Calculated properties

crystal, space group, system, functional, remark, isotropic ¹¹B hyperfine coupling a [MHz], axial ¹¹B hyperfine coupling b (A∥ = a + 2b) [MHz]
h-BN, P63/mmc, "N on B's site, at the measured lattice, charge -1, spin 1/2, about Cs symmetry, nucleus: B with 3 N at 1.45 to 1.48 Å, 2.5 Å from the atom with the most spin, mean of 2 alike", HSE06, "a lower, rearranged state exists; in a test radical the isotropic part was over 25% off the all-electron value", 10.3, 2.08